First-principles data

- amorphous InGaZnO_x (In/Ga/Zn molar ratio 2/1/3), O atom (neighbours Zn at 1.94 Å (which has 4 O), Ga at 2.01 Å (5 O), Zn at 2.12 Å (4 O), In at 2.33 Å (6 O); 3.14 Å from the defect) at an O vacancy (charge +2; the missing O was bonded to 2 Ga and 2 Zn; nearest metals Ga at 1.9 Å, Zn at 2.4 Å, Ga at 2.4 Å, Zn at 2.5 Å and Zn at 3.6 Å): LAK with a full core hole on r2SCAN geometries (remark: such values missed their lab check; a learned potential made the glass; includes a lasting rearrangement of the glass) chemical shift of the O K absorption edge onset vs. the same atom with the defect absent 0.08 eV, centre-of-gravity shift of the O K-edge absorption spectrum with respect to the same atom in the defect-free cell -0.21 eV
- amorphous oxide of In and Zn in the atomic ratio 2:1, O atom (of a hydroxyl; neighbours In at 2.16 Å (which has 6 O), In at 2.17 Å (5 O), In at 2.33 Å (5 O); H at 0.990 Å; 0.99 Å from the defect) at interstitial H (charge +1; as a hydroxyl; nearest metals In at 2.6 Å, In at 2.6 Å, In at 2.7 Å, Zn at 2.8 Å and Zn at 2.9 Å): LAK with a full core hole on r2SCAN geometries (remark: such values missed their lab check; a learned potential made the glass) chemical shift of the O K absorption edge onset vs. the same atom with the defect absent 2.27 eV, centre-of-gravity shift of the O K-edge absorption spectrum with respect to the same atom in the defect-free cell 1.06 eV
- amorphous InGaZnO_x (In/Ga/Zn molar ratio 1/4/1), O atom (neighbours Ga at 1.85 Å (which has 4 O), Ga at 1.95 Å (5 O), In at 2.10 Å (5 O); 2.66 Å from the defect) at an O vacancy (charge 0; the missing O was bonded to 3 In and 1 Ga; nearest metals Ga at 1.6 Å, In at 1.8 Å, In at 2.6 Å, In at 2.7 Å and Ga at 3.2 Å): r2SCAN with a full core hole (remark: such values missed their lab check; a learned potential made the glass) chemical shift of the O K absorption edge onset vs. the same atom with the defect absent -0.14 eV, centre-of-gravity shift of the O K-edge absorption spectrum with respect to the same atom in the defect-free cell 0.00 eV
- amorphous In-Ga oxide (In:Ga = 2:1), O atom (of a hydroxyl; neighbours Ga at 1.91 Å (which has 5 O), Ga at 2.08 Å (5 O), In at 2.52 Å (6 O); H at 0.978 Å; 0.98 Å from the defect) at interstitial H (charge +1; as a hydroxyl; nearest metals Ga at 2.4 Å, In at 2.4 Å, Ga at 2.6 Å, Ga at 2.6 Å and In at 2.8 Å): LAK with a full core hole on r2SCAN geometries (remark: such values missed their lab check; a learned potential made the glass; includes a lasting rearrangement of the glass) chemical shift of the O K absorption edge onset vs. the same atom with the defect absent 1.81 eV, centre-of-gravity shift of the O K-edge absorption spectrum with respect to the same atom in the defect-free cell 1.04 eV
- amorphous oxide of In and Zn in the atomic ratio 1:5, O atom (of a hydroxyl; neighbours Zn at 1.97 Å (which has 5 O), Zn at 2.03 Å (5 O), Zn at 2.10 Å (5 O); H at 0.969 Å; 0.97 Å from the defect) at interstitial H (charge +1; as a hydroxyl; nearest metals Zn at 2.4 Å, Zn at 2.5 Å, Zn at 2.6 Å, Zn at 2.6 Å and Zn at 2.7 Å): r2SCAN with a full core hole (remark: such values missed their lab check; a learned potential made the glass; includes a lasting rearrangement of the glass) chemical shift of the O K absorption edge onset vs. the same atom with the defect absent 1.28 eV, centre-of-gravity shift of the O K-edge absorption spectrum with respect to the same atom in the defect-free cell 1.27 eV
- amorphous InGaZnO_x (In/Ga/Zn molar ratio 5/1/6), O atom (neighbours Zn at 1.90 Å (which has 3 O), Zn at 1.91 Å (3 O), Zn at 1.98 Å (5 O), In at 2.23 Å (5 O); 3.08 Å from the defect) at an O vacancy (charge +2; the missing O was bonded to 4 Zn; nearest metals Zn at 2.5 Å, Zn at 2.6 Å, Zn at 2.6 Å, Zn at 2.9 Å and Zn at 3.0 Å): r2SCAN with a full core hole (remark: such values missed their lab check; a learned potential made the glass) chemical shift of the O K absorption edge onset vs. the same atom with the defect absent 0.11 eV, centre-of-gravity shift of the O K-edge absorption spectrum with respect to the same atom in the defect-free cell 0.13 eV
- a-InGaZnO4 obtained at a quenching rate of 3 K ps⁻¹, O atom (of a hydroxyl; neighbours In at 2.14 Å (which has 5 O), In at 2.25 Å (5 O); H at 0.979 Å; 0.98 Å from the defect) at interstitial H (charge +1; as a hydroxyl; nearest metals In at 2.6 Å, In at 2.6 Å, In at 2.6 Å, Zn at 2.7 Å and Zn at 3.0 Å): r2SCAN with a full core hole (remark: such values missed their lab check; a learned potential made the glass) chemical shift of the O K absorption edge onset vs. the same atom with the defect absent 1.51 eV, centre-of-gravity shift of the O K-edge absorption spectrum with respect to the same atom in the defect-free cell 0.72 eV
- amorphous oxide of In and Zn in the atomic ratio 5:1, O atom (of those within 4 Å) whose 1s level changes most at an O vacancy (charge 0): r2SCAN with a full core hole (remark: such values missed their lab check; a learned potential made the glass; most sites may ionize in a larger cell; some sites aren't minima in HSE06; some sites include a lasting rearrangement of the glass) shift of the O K-edge absorption threshold with respect to the same atom in the absence of the defect, maximum across 21 sites 0.06 eV, O K-edge onset shift std. dev. (1σ, 21 sites) 0.15 eV, mean shift of the O K-edge absorption onset for the 3 sites coordinated by 2 In and 2 Zn, relative to the same atom in the defect-free structure -0.12 eV, O K-edge NEXAFS onset shift from the defect-free reference at the same atom, averaged over 4 sites with 3 In nearest neighbors -0.25 eV, mean shift of the O K-edge absorption onset for the 8 sites coordinated by 3 In and 1 Zn, relative to the same atom in the defect-free structure -0.19 eV, O K-edge NEXAFS onset shift from the defect-free reference at the same atom, averaged over 4 sites with 4 In nearest neighbors -0.32 eV
- amorphous oxide of In and Zn in the atomic ratio 1:3, O atom (neighbours Zn at 1.95 Å (which has 4 O), Zn at 2.03 Å (5 O), Zn at 2.11 Å (4 O), In at 2.19 Å (5 O); 1.75 Å from the defect) at an O vacancy (charge +2; the missing O was bonded to 1 In and 2 Zn; nearest metals Zn at 2.2 Å, In at 2.2 Å, Zn at 2.2 Å, Zn at 2.5 Å and Zn at 2.8 Å): r2SCAN with a full core hole (remark: such values missed their lab check; a learned potential made the glass) chemical shift of the O K absorption edge onset vs. the same atom with the defect absent 0.02 eV, centre-of-gravity shift of the O K-edge absorption spectrum with respect to the same atom in the defect-free cell -0.56 eV
- amorphous oxide of Ga and Zn in the atomic ratio 5:1, O atom (neighbours Ga at 1.89 Å (which has 4 O), Ga at 1.93 Å (4 O), Ga at 1.94 Å (4 O); 2.22 Å from the defect) at an O vacancy (charge +2; the missing O was bonded to 3 Ga; nearest metals Ga at 2.2 Å, Ga at 2.3 Å, Ga at 2.4 Å, Ga at 2.9 Å and Ga at 3.3 Å): LAK with a full core hole on r2SCAN geometries (remark: such values missed their lab check; a learned potential made the glass) chemical shift of the O K absorption edge onset vs. the same atom with the defect absent 0.28 eV, centre-of-gravity shift of the O K-edge absorption spectrum with respect to the same atom in the defect-free cell -0.47 eV
- amorphous In-Ga oxide (In:Ga = 1:1), O atom (neighbours Ga at 1.84 Å (which has 4 O), In at 2.08 Å (5 O), In at 2.14 Å (5 O); 3.66 Å from the defect) at an O vacancy (charge +2; the missing O was bonded to 1 In and 2 Ga; nearest metals Ga at 1.7 Å, Ga at 1.8 Å, In at 2.1 Å, Ga at 2.9 Å and Ga at 3.2 Å): r2SCAN with a full core hole (remark: such values missed their lab check; a learned potential made the glass; includes a lasting rearrangement of the glass) chemical shift of the O K absorption edge onset vs. the same atom with the defect absent 0.61 eV, centre-of-gravity shift of the O K-edge absorption spectrum with respect to the same atom in the defect-free cell -0.22 eV
- amorphous In-Ga oxide (In:Ga = 1:5), O atom (of a hydroxyl; neighbours Ga at 1.90 Å (which has 4 O), In at 2.27 Å (6 O), In at 2.35 Å (6 O); H at 0.972 Å; 0.97 Å from the defect) at interstitial H (charge +1; as a hydroxyl; nearest metals Ga at 2.3 Å, In at 2.6 Å, Ga at 2.7 Å, In at 2.9 Å and In at 2.9 Å): r2SCAN with a full core hole (remark: such values missed their lab check; a learned potential made the glass) chemical shift of the O K absorption edge onset vs. the same atom with the defect absent 2.11 eV, centre-of-gravity shift of the O K-edge absorption spectrum with respect to the same atom in the defect-free cell 0.97 eV
- amorphous In-Ga-Zn oxide (In:Ga:Zn = 2:2:1), O atom (of a hydroxyl; neighbours Ga at 2.08 Å (which has 5 O), In at 2.23 Å (6 O), In at 2.33 Å (5 O); H at 0.973 Å; 0.97 Å from the defect) at interstitial H (charge +1; as a hydroxyl; nearest metals Ga at 2.5 Å, In at 2.7 Å, Ga at 2.8 Å, Zn at 2.8 Å and In at 2.9 Å): r2SCAN with half a core hole (remark: such values missed their lab check; a learned potential made the glass) chemical shift of the O K absorption edge onset vs. the same atom with the defect absent 1.87 eV, centre-of-gravity shift of the O K-edge absorption spectrum with respect to the same atom in the defect-free cell 1.11 eV
- amorphous InGaZnO_x (In/Ga/Zn molar ratio 2/3/1), O atom (neighbours Ga at 1.90 Å (which has 3 O), Zn at 1.94 Å (4 O), In at 2.13 Å (5 O); 1.94 Å from the defect) at an O vacancy (charge 0; the missing O was bonded to 2 In, 1 Ga and 1 Zn; nearest metals Ga at 1.6 Å, In at 1.7 Å, Zn at 2.1 Å, In at 2.5 Å and In at 3.5 Å): r2SCAN with a full core hole (remark: such values missed their lab check; a learned potential made the glass) chemical shift of the O K absorption edge onset vs. the same atom with the defect absent -0.23 eV, centre-of-gravity shift of the O K-edge absorption spectrum with respect to the same atom in the defect-free cell -0.81 eV
- amorphous InGaZnO_x (In/Ga/Zn molar ratio 1/3/2), O atom (neighbours Ga at 1.84 Å (which has 4 O), Ga at 1.90 Å (5 O), In at 2.11 Å (5 O); 2.9 Å from the defect) at an O vacancy (charge +2; the missing O was bonded to 2 Ga and 1 Zn; nearest metals Ga at 1.9 Å, Zn at 2.6 Å, Ga at 2.6 Å, Ga at 3.3 Å and Zn at 3.4 Å): r2SCAN with half a core hole (remark: such values missed their lab check; a learned potential made the glass) chemical shift of the O K absorption edge onset vs. the same atom with the defect absent -0.58 eV, centre-of-gravity shift of the O K-edge absorption spectrum with respect to the same atom in the defect-free cell -0.04 eV
- amorphous Ga-Zn oxide (Ga:Zn = 1:2), O atom (of a hydroxyl; neighbours Zn at 1.99 Å (which has 4 O), Zn at 2.01 Å (4 O), Zn at 2.03 Å (5 O); H at 0.985 Å; 0.99 Å from the defect) at interstitial H (charge +1; as a hydroxyl; nearest metals Zn at 2.4 Å, Zn at 2.4 Å, Zn at 2.4 Å, Ga at 2.6 Å and Zn at 2.8 Å): LAK with a full core hole on r2SCAN geometries (remark: such values missed their lab check; a learned potential made the glass; includes a lasting rearrangement of the glass) chemical shift of the O K absorption edge onset vs. the same atom with the defect absent 1.82 eV, centre-of-gravity shift of the O K-edge absorption spectrum with respect to the same atom in the defect-free cell 1.21 eV
- amorphous oxide of Ga and Zn in the atomic ratio 2:1, O atom (neighbours Ga at 1.88 Å (which has 4 O), Ga at 1.91 Å (4 O), Zn at 1.93 Å (3 O); 2.98 Å from the defect) at an O vacancy (charge +2; the missing O was bonded to 2 Ga and 1 Zn; nearest metals Zn at 2.6 Å, Zn at 3.0 Å, Ga at 3.1 Å, Ga at 3.2 Å and Ga at 3.6 Å): LAK with a full core hole on r2SCAN geometries (remark: such values missed their lab check; a learned potential made the glass) chemical shift of the O K absorption edge onset vs. the same atom with the defect absent 0.32 eV, centre-of-gravity shift of the O K-edge absorption spectrum with respect to the same atom in the defect-free cell -0.03 eV